DFT results

compound	system	method	remark	ν̃_harm [cm-1]
otherwise H-terminated Si(110)	gain peak (mostly the symmetric Si-H stretch of SiH3 bonded to Si) in the infrared difference spectrum (after less before, reacting groups only, field normal to the surface, 20 cm-1 line width) of the step SiH3Cl(g) → SiH3* + Cl* (at two bonded surface atoms (bare Si and bare Si)), 1.3 nm² cell	r2SCAN+rVV10	the product may have lower forms	2201